Within HSE06+D3, ordered InAs₀.₈₇₅P₀.₁₂₅ (F4̄3m) is found to have a calculated bandgap of 0.70 eV.
Within r2SCAN+rVV10, a (331̄)-oriented MgCd₂Se₃ surface (Cc) is found to have a surface energy γ of 0.53 J/m2.
Interstitial Cl in Zn2HfO4 (C2/m) was studied in the study of a defect (r2SCAN, against HSE06's band edges), where its defect formation energy (DFE) with EF at the center of the band gap, under defect-favoring growth conditions equals 2.48 eV and its midgap interstitial formation energy E_form relative to the elemental phase equals 1.28 eV.
CeAgCd (P63/mmc) was studied in r2SCAN, where its shear modulus equals 28 GPa and its elastic modulus (E) equals 71 GPa.
Within r2SCAN, Ba₂GeN (Pnma) is found to have a cell volume per atom of 28.1 Å³/atom.
Mg₃CrV₁₆O₃₆ (P1) was studied in r2SCAN+U, where its ρ equals 3.87 g/cm³ and its energy relative to the most stable decomposition products equals 79 meV atom⁻¹.
Within r2SCAN+rVV10, Y₆GaTe₃Se₂ (C2/m) (temperature: 300) (remark: without scattering by electrons; metallic, and in good metals electrons carry most of the heat; the lattice part leaves out scattering by electrons, so may be too high) is found to have a maximum directional lattice thermal conductivity at room temperature from the Boltzmann transport equation with r2SCAN of 13.15 W m-1 K-1, a directionally averaged lattice thermal conductivity κl at room temperature for a monoisotopic composition (Peierls–Boltzmann equation, r2SCAN) of 11.68 W m-1 K-1, a phononic thermal conductivity κph parallel to the crystallographic a axis at room temperature from the BTE at the r2SCAN level of 11.61 W m-1 K-1, a b-axis lattice thermal conductivity at room temperature from the Boltzmann transport equation with r2SCAN of 9.96 W m-1 K-1 and a κL along c at room temperature (r2SCAN-BTE) of 13.11 W m-1 K-1.
Within r2SCAN, Fe6NiGaN2 (Fm-3m) is found to have a largest local moment of 2.35 Bohr magnetons, a net magnetization of 1.66 T, an absolute DOS spin polarization at EF of 82 % and an E(lowest non-FM order) − E(FM) of 15 meV per magnetic atom.
The (100) surface of Ni6Cd2CN (P4/mmm) (no spin) was studied in r2SCAN, where its surface energy γ equals 1.54 J/m2.
Within a search for hops corrected in HSE06 (with a learned potential, which alone relaxed some or all structures), MgZnSnO₄ (Imma) (ion: H, by: interstitial, directions: 1) is found to have a hydrogen interstitial migration energy along the most favorable pathway (HSE06) of 0.25 eV.
ScInSe₃ (Cmc2₁) was studied in HSE06, where its calculated bandgap equals 1.52 eV.
Within r2SCAN, Pd₃Se₄ (R3̄m) is found to have a calculated lowest direct bandgap of 0.43 eV.
LaSbS (P4/nmm) (nonmagnetic calculation) was studied in r2SCAN+rVV10, where its heat of formation equals -1.85 eV atom⁻¹.
Within r2SCAN, La₂(CN₂)₃ (C2/c) is found to have a shear modulus of 27 GPa and an elastic modulus (E) of 73 GPa.
Ag₇CuMg₁₆Ga₈Te₃₂ (I4̄2m) was studied in HSEsol, where its net magnetization equals 0.00 μB/atom.
Within r2SCAN+rVV10, RuIn15Sb8P8 (C2) is found to have a net magnetization of 0.00 μB/atom.
A neutral vacant Cu site in K₂CuNbSe₄ (Fddd) (Cu-rich regime) was studied in r2SCAN, where its formation energy E_f equals 1.59 eV.
Sc₃IrO₆ (R3̄) was studied in derived from HSE06, and from the study of self-trapping (r2SCAN, with the carrier's self-interaction removed), with any spin-orbit correction, where its calculated band gap (including any spin-orbit correction) minus the self-trapped hole level depth equals 2.57 eV.
Na₃SrMnN₃ (R3̄) was studied in r2SCAN, where its calculated bandgap equals 1.12 eV.
Within r2SCAN, a (310)-oriented Li₂Au₄In₃ surface (C2/m) is found to have a WF of 4.12 eV.
SrPd₃O₆ (Cmmm) was studied in r2SCAN, where its shear modulus equals 64 GPa and its elastic modulus (E) equals 170 GPa.
a (001)-oriented Bi₇Ge₈TaTe₂₀ surface (Cm) was studied in r2SCAN+rVV10, where its surface energy γ equals 0.16 J/m2.
Within the study of a defect (r2SCAN, against HSE06's band edges), N on O's site in Sm2MgPdO6 (P21/c) is found to have a defect formation energy (DFE) with EF at the center of the band gap, under defect-favoring growth conditions of 4.66 eV.
Within r2SCAN+U+rVV10, a (010)-oriented double perovskite La₂NiTiO₆ surface is found to have an electron affinity χ from a semilocal functional of 2.68 eV and a semi-local DFT ionization potential (IP) of 6.17 eV.